First-principles data

| Crystal | Space group | System | Functional | Remark | κL (300 K, boundary MFP 20 nm) [W/(m·K)] | κL (300 K, boundary MFP 100 nm) [W/(m·K)] | κL (300 K, boundary MFP 1000 nm) [W/(m·K)] |
|---|---|---|---|---|---|---|---|
| 4H-SiC | P63mc | Cl on C's site, 4H polytype, hexagonal (h) C site, charge +3, no free-carrier scattering, 1e20 defects/cm³, averaged over directions | r2SCAN + T-matrix and Boltzmann transport | this method missed its lab check on dopants that give free carriers; the defect's scattering is probably a little low | 23.9 | 50.5 | 103 |